{"compound": "near-interface Si vacancy in HfO2/Si(001)", "system": "site coordinated to 4 Si in the Si layer, 1.7 Å below its upper (001) interface with HfO2 (interface 1)", "method": "HISS", "remark": "one site in one model; the carrier is trapped on other atoms nearby; not converged with the cell's size; the same calculation in HSE06 missed its lab check", "-1/-2 CTL with respect to the VBM of Si [eV]": 1.40}
{"compound": "SiO2 on (001)-oriented Si (structure model 2)", "system": "Si dangling bond (backed by three Si, a model of the Pb1 centre) near the interface, depth in Si = 1.1 Å, relative to interface 2", "method": "DFT-r2SCAN", "remark": "one site in one model; one charge is only metastable; the same calculation in HSE06 failed its lab check", "+1/0 CTL with respect to the VBM of Si [eV]": -0.17, "0/-1 CTL with respect to the VBM of Si [eV]": 0.86}
{"compound": "interstitial H near the interfaces of the Hf0.5Zr0.5O2/SiO2 stack on Si(001)", "system": "6.5 Å into Si, measured from interface 1, the upper (001) Si face in contact with SiO2, 2 Si bonds (q = +1), 1 Si bonds (q = -1)", "method": "HISS", "remark": "one site in one model; a metastable level in HSE06; the same calculation in HSE06 missed its lab check", "0/-1 CTL with respect to the VBM of Si [eV]": 0.97}
{"compound": "interstitial H near the interface of Si3N4 on Si(001)", "system": "0.5 Å into the Si from interface 1, bonded to 1 N at charge +1, bonded to 1 Si at charge -1", "method": "TASK", "remark": "one site in one model; a metastable level in HSE06; the H stays a proton, with its electrons on the stack's own atoms; its depth differs with its charge; the same calculation in HSE06 missed its lab check", "+1/0 CTL with respect to the VBM of Si [eV]": 0.94, "0/-1 CTL with respect to the VBM of Si [eV]": 0.14}
{"compound": "near-interface Si dangling bond backed by three Si, Al2O3 on Si(001)", "system": "0.9 Å deep in Si, interface 1, top Al2O3/Si(001) interface", "method": "DFT-r2SCAN", "remark": "one site in one model; one charge is only metastable; the same calculation in HSE06 failed its lab check", "+1/0 CTL with respect to the VBM of Si [eV]": -0.20}
{"compound": "interstitial H near the interfaces of the ZrO2/SiO2 stack on Si(001)", "system": "1.0 Å into the Si from interface 1, the upper (001) face of Si against SiO2, bonded to 2 Si at charge +1, bonded to 1 Zr at charge -1", "method": "HISS", "remark": "one site in one model; one charge is only metastable; a lower state of another sort isn't counted; its depth differs with its charge; the same calculation in HSE06 missed its lab check", "0/-1 CTL with respect to the VBM of Si [eV]": -0.78}
{"compound": "Si dangling bond (three Si back bonds) near the interface of HfO2/SiO2/Si(001)", "system": "depth 0.7 Å in the Si, lower (001) face against SiO2, interface 4", "method": "TASK", "remark": "one site in one model; one charge is only metastable; the same calculation in HSE06 failed its lab check", "+1/0 CTL with respect to the VBM of Si [eV]": -0.31}
{"compound": "H_i close to the Si(001)–Si4O5N2 boundary", "system": "amorphous Si4O5N2 layer, 0.5 Å away from interface 1, bonded to 1 silicon atom(s) when the charge is +1 and 1 when it is -1", "method": "HISS", "remark": "one site in one model; includes a wider rearrangement of the stack; not converged with the cell's size; the same calculation in HSE06 missed its lab check", "+1/-1 CTL with respect to the VBM of Si [eV]": 0.77}
{"compound": "H_i close to the Si(001)–Si2N2O boundary", "system": "site in a-Si2N2O at 4.5 Å from interface no. 2, bound to 1 N in the +1 state and to 2 Si in the -1 state", "method": "DFT-HSE06", "remark": "one site in one model; one charge is only metastable; its depth differs with its charge; this method missed its lab check", "+1/0 CTL with respect to the VBM of Si [eV]": 4.03, "(+1/0) charge transition level below the CBM of Si [eV]": -2.90, "ε(+1/0) − E_VBM, a-Si2N2O [eV]": 5.66, "EC − Et (+1/0, a-Si2N2O) [eV]": -0.65, "+1/-1 CTL with respect to the VBM of Si [eV]": 1.95, "(+1/-1) charge transition level below the CBM of Si [eV]": -0.83}